Simulation summary

(11-20) rhombohedral Hf3 N4 surface (R-3m, rhombohedral), 8.5 Å slab by optB88-vdW → ionization potential 3.40 eV
Eu2O2S (P-3m1), (10-11) surface, 8.9 Å film by hybrid DFT (HSE06) → ionization potential 2.29 eV
HfGeSi2O8 (Cmm2), (100) surface, 9.2 Å film by hybrid DFT (HSE06) → ionization potential 8.13 eV
(010) monoclinic ordered Hg0.25Zn0.75Te surface (Cm, monoclinic), 10.9 Å slab by PBEsol+D3(BJ) → ionization potential 5.15 eV
(001) pyrite-type SiN2 surface, 4.4 Å slab by hybrid DFT (HSE06) → ionization potential 6.54 eV
(11-20) trigonal Ca2 Sn1 Te3 surface (P-3m1, trigonal), 4.5 Å slab by hybrid DFT (HSE06) → ionization potential 5.25 eV
(10-10) rhombohedral C1 Mg1 N2 surface (R-3m, rhombohedral), 5.6 Å slab by r2SCAN+rVV10 (remark: doubtful: the cells may differ in a second way, such as a distortion that only some of them made, so their differences needn't come from the stated change) → ionization potential 5.35 eV
GeP, sheet by DFT (r2SCAN) → ionization potential 6.00 eV
(101) tetragonal La2 O2 Sn3 Y4 surface (I4/mmm, tetragonal), 9.1 Å slab by DFT (r2SCAN) → ionization potential 2.63 eV
(11-20) trigonal La1 Li2 Na1 P2 surface (P-3m1, trigonal), 10.7 Å slab by DFT (r2SCAN) → ionization potential 3.91 eV
(100) tetragonal Be1 S5 Zn4 surface (I-4m2, tetragonal), 3.7 Å slab by DFT (r2SCAN) → ionization potential 6.23 eV
γ-PdCl2 (P21/c, monoclinic), ultrathin sheet, 1-layer by mTASK → ionization potential 6.78 eV